Calculated properties

According to r2SCAN, In2Bi2S2SeTe3 in Imm2, no. 44 has a density of states within about 0.4 eV of the Fermi energy of 0.422 states/eV per atom.
According to r²SCAN+D3(BJ)+SOC, Ga substituting for Bi in La2BiO2 in I4/mmm (1 in 5) has a density of states within about 0.4 eV of the Fermi energy of 0.285 states/eV per atom.
At the r2SCAN level, Cr substituting for Nb in TaNbW2 in P4/mmm (1 in 8) shows a density of states within about 0.4 eV of the Fermi energy of 0.700 states/eV per atom.
According to PBEsol, Hf3TiN2 in Amm2, no. 38 has a density of states within about 0.4 eV of the Fermi energy of 0.455 states/eV per atom.
According to r²SCAN-L, Mo2As3 in C2/m, no. 12 has a density of states within about 0.4 eV of the Fermi energy of 0.438 states/eV per atom.
At the HSE06 level, Ni-site Ga (GaNi) in Ti2Ni in Fd-3m, no. 227 (sublattice concentration 1/8) shows a density of states within about 0.4 eV of the Fermi energy of 0.555 states/eV per atom.
At the r2SCAN level, L12 VNi3 shows a density of states within about 0.4 eV of the Fermi energy of 0.946 states/eV per atom, a degree of spin polarisation around E_F of 76.74 % and a largest local spin magnetic moment μ_spin of 1.121 μ_B.
According to GFN1-xTB (tight binding), Nb2WS6 in C2/m, no. 12 has a density of states within about 0.4 eV of the Fermi energy of 0.658 states/eV per atom.